DFT results

| Formula | Space group | Theory | Energy offset between the first and second valence bands [eV] |
|---|---|---|---|
| CuHg2AlTe4 | Pmn21 | r2SCAN+rVV10 | 0.01 |
| Zn2SnGeAs4 | I-4 | DFT (r2SCAN) | 0.00 |
| triclinic C20H13Cl2N3 | P-1 | r2SCAN+rVV10 | 0.06 |
| monoclinic Sr2SiO4 | P21/m | DFT (r2SCAN) | 0.24 |